First-principles data

r²SCAN predicts that La2O2(O2) [No. 38] has a largest shear thickness coupling k2 of 6.3 %, a largest clamped film e31f of 0.55 C/m² and a largest harvesting figure of 1.9 GPa.